Simulation summary

* B1 NaCl: GGA-PBEsol ε(0) 5.8 [experimental value: static permittivity = 6 (rock salt)]